Calculated properties

According to PBEsol, MgCl₂ (P6₃/mmc) has a GH of 10.81 GPa, a VRH Young's modulus of 29.54 GPa, a single-crystal elastic constant C11 of 41.04 GPa, a single-crystal elastic constant C12 of 36.98 GPa and a single-crystal elastic constant C13 of 13.29 GPa. According to PET-OMat-S (machine-learned potential), W2V5N7 (P-6m2) has a GH of 223.4 GPa, a VRH Young's modulus of 551.6 GPa, a single-crystal elastic constant C11 of 645.9 GPa, a single-crystal elastic constant C12 of 180.5 GPa, a single-crystal elastic constant C13 of 170.8 GPa and a single-crystal elastic constant C33 of 790.1 GPa. According to MACE-MPA-0 (machine-learned potential), V₈CN (P4/mmm) has a GH of 26.78 GPa, a VRH Young's modulus of 76.99 GPa, a single-crystal elastic constant C11 of 272.7 GPa, a single-crystal elastic constant C12 of 167.5 GPa, a single-crystal elastic constant C13 of 173.2 GPa and a single-crystal elastic constant C33 of 275.6 GPa. At the SevenNet-l3i5+D3(BJ) (machine-learned potential) level, AlScTa₂O₈ (P2) shows a GH of 78.05 GPa, a VRH Young's modulus of 206.7 GPa, a VRH Poisson's ratio of 0.324, a longitudinal wave speed cL in a polycrystal of 6.504 km/s, a polycrystalline transverse sound velocity of 3.318 km/s and a θD^el of 498.2 K. According to PET-OMAD-S (machine-learned potential), double perovskite Cs₂AgInBr₆ has a GH of 10.21 GPa, a VRH Young's modulus of 27.17 GPa, a single-crystal elastic constant C11 of 44.51 GPa, a single-crystal elastic constant C12 of 17.96 GPa, a single-crystal elastic constant C44 of 8.55 GPa and a VRH Poisson's ratio of 0.331. At the PET-OMat-S (machine-learned potential) level, VPdSi (P-62m) (remark: not the ground state) shows a GH of 69.45 GPa, a VRH Young's modulus of 181.5 GPa, a single-crystal elastic constant C11 of 252.6 GPa, a single-crystal elastic constant C12 of 107.9 GPa, a single-crystal elastic constant C13 of 131.9 GPa and a single-crystal elastic constant C33 of 176.4 GPa. At the PET-OMat-S (machine-learned potential) level, PtHgPb (Imma) shows a GH of 19.95 GPa, a VRH Young's modulus of 54.57 GPa, a VRH Poisson's ratio of 0.367, a longitudinal wave speed cL in a polycrystal of 2.553 km/s, a polycrystalline transverse sound velocity of 1.169 km/s and a θD^el of 138.2 K. At the PBEsol level, NbZr₃O₈ (Pmmm) shows a GH of 105.0 GPa, a VRH Young's modulus of 277.9 GPa, a VRH Poisson's ratio of 0.323, a longitudinal wave speed cL in a polycrystal of 7.904 km/s, a polycrystalline transverse sound velocity of 4.042 km/s and a θD^el of 612.8 K. As measured, AlAs (F-43m) has a shear modulus of 42.4 GPa, a Young's modulus of 116 GPa, a Poisson's ratio of 0.27 and a longitudinal speed of sound of 5.7 km/s (approximate, derived from GaAs/AlAs superlattice line frequencies with elastic model, along growth axis, Raman folded acoustic phonons). According to GFN1-xTB (tight binding), B8 AlAs (remark: doubtful: it relaxed to a cell whose proportions differ from the given one's by over 8%) has a GH of 26.08 GPa, a VRH Young's modulus of 70.97 GPa, an energy relative to the Pa3̄ phase of -59.52 meV atom⁻¹, a VRH Poisson's ratio of 0.361, a longitudinal wave speed cL in a polycrystal of 4.868 km/s and a polycrystalline transverse sound velocity of 2.272 km/s. At the SevenNet-l3i5 (machine-learned potential) level, cubic perovskite AgMgF₃ (on the lattice of NaMgF3) shows a GH of 38.54 GPa, a VRH Young's modulus of 100.6 GPa, a single-crystal elastic constant C11 of 151.4 GPa, a single-crystal elastic constant C12 of 53.70 GPa, a single-crystal elastic constant C44 of 32.87 GPa and a VRH Poisson's ratio of 0.306. At the PET-OMAD-S (machine-learned potential) level, LuMgAlC2 (P-4m2) shows a GH of 87.03 GPa, a VRH Young's modulus of 208.7 GPa, a single-crystal elastic constant C11 of 227.4 GPa, a single-crystal elastic constant C12 of 92.34 GPa, a single-crystal elastic constant C13 of 25.08 GPa and a single-crystal elastic constant C33 of 300.7 GPa. According to PBE, ordered Zn₂Sn₀.₅Si₀.₅O₄ (F4̄3m) has a GH of 39.63 GPa, a VRH Young's modulus of 109.7 GPa, a single-crystal elastic constant C11 of 183.4 GPa, a single-crystal elastic constant C12 of 143.5 GPa and a single-crystal elastic constant C44 of 62.59 GPa. Experiment gives TiO2 (phase not stated) a shear modulus of 115 GPa, a Young's modulus of 283 GPa (298 K, isotropic average from single-crystal elastic constants), a transverse speed of sound of 5.15 km/s (isotropic average) and a Debye temperature of 781 K (298 K, from elastic constants, sound velocities). Experiment gives TiO2 (rutile, P42/mnm) a Poisson's ratio of 0.28 and a longitudinal speed of sound of 9.262 km/s (single crystal, 298 K, Hill average from single-crystal constants, ultrasonic pulse). According to r²SCAN, TiO₂ (Fd3̄m) has a GH of 18.41 GPa, a VRH Young's modulus of 52.01 GPa, a VRH Poisson's ratio of 0.412, a longitudinal wave speed cL in a polycrystal of 8.224 km/s, a polycrystalline transverse sound velocity of 3.176 km/s and a θD^el of 370.6 K. Measurements on Sn3N4 (γ, spinel, Fd-3m) find a shear modulus of 64 GPa (nanoindentation). According to PBEsol, beta-Sn₃N₄ (P6₃/m) has a GH of 31.36 GPa, a VRH Young's modulus of 86.23 GPa, a single-crystal elastic constant C11 of 142.8 GPa, a single-crystal elastic constant C12 of 108.8 GPa, a single-crystal elastic constant C13 of 71.45 GPa and a single-crystal elastic constant C33 of 257.6 GPa. According to PET-OMAD-S (machine-learned potential), PtCu₃Sn₄ (P2/m) has a GH of 35.90 GPa, a VRH Young's modulus of 95.68 GPa, a VRH Poisson's ratio of 0.333, a longitudinal wave speed cL in a polycrystal of 3.879 km/s, a polycrystalline transverse sound velocity of 1.942 km/s and a θD^el of 244.1 K. According to EAM (force field), Ti₂TaCo₃ (Cm) has a GH of 44.14 GPa, a VRH Young's modulus of 120.3 GPa, a VRH Poisson's ratio of 0.363, a longitudinal wave speed cL in a polycrystal of 4.801 km/s, a polycrystalline transverse sound velocity of 2.229 km/s and a θD^el of 309.2 K. According to PET-OMat-S (machine-learned potential), LiTiV₂O₆ (Cm) has a GH of 44.31 GPa and a VRH Young's modulus of 112.1 GPa. At the PET-OMAD-S (machine-learned potential) level, SnZrN₂ (Ima2) shows a GH of 25.60 GPa, a VRH Young's modulus of 69.01 GPa, a VRH Poisson's ratio of 0.348, a longitudinal wave speed cL in a polycrystal of 4.342 km/s, a polycrystalline transverse sound velocity of 2.096 km/s and a θD^el of 273.0 K. At the PBEsol level, GdYN₂ (P6̄m2) shows a GH of 47.36 GPa, a VRH Young's modulus of 127.2 GPa, a single-crystal elastic constant C11 of 175.2 GPa, a single-crystal elastic constant C12 of 143.7 GPa, a single-crystal elastic constant C13 of 71.93 GPa and a single-crystal elastic constant C33 of 287.3 GPa. According to PET-OMat-S (machine-learned potential), SnSi2CGe2 (P3m1) has a GH of 32.30 GPa, a VRH Young's modulus of 84.70 GPa, a single-crystal elastic constant C11 of 110.2 GPa, a single-crystal elastic constant C12 of 48.15 GPa, a single-crystal elastic constant C13 of 56.55 GPa and a single-crystal elastic constant C33 of 135.6 GPa. At the PET-MAD-S 1.6 (machine-learned potential) level, TaAs (P-62m) shows a GH of 31.85 GPa, a VRH Young's modulus of 88.05 GPa, a single-crystal elastic constant C11 of 142.2 GPa, a single-crystal elastic constant C12 of 121.2 GPa, a single-crystal elastic constant C13 of 101.0 GPa and a single-crystal elastic constant C33 of 196.0 GPa. At the MACE-MPA-0+D3(BJ) (machine-learned potential) level, ordered AlSe₀.₅S₀.₅ (P3m1) shows a GH of 12.65 GPa, a VRH Young's modulus of 33.00 GPa, a single-crystal elastic constant C11 of 97.50 GPa, a single-crystal elastic constant C12 of 32.49 GPa, a single-crystal elastic constant C13 of 7.78 GPa and a single-crystal elastic constant C33 of 25.12 GPa. At the MACE-MPA-0+D3(BJ) (machine-learned potential) level, MoSeTe (P6̄m2) shows a GH of 26.37 GPa, a VRH Young's modulus of 66.93 GPa, a single-crystal elastic constant C11 of 133.9 GPa, a single-crystal elastic constant C12 of 33.78 GPa, a single-crystal elastic constant C13 of 19.24 GPa and a single-crystal elastic constant C33 of 59.64 GPa. At the PBE level, rhombohedral LaAlO₃ shows a GH of 62.92 GPa, a VRH Young's modulus of 169.1 GPa, an energy relative to the Imma phase of 0.02 meV atom⁻¹, a VRH Poisson's ratio of 0.344 and a longitudinal wave speed cL in a polycrystal of 6.440 km/s.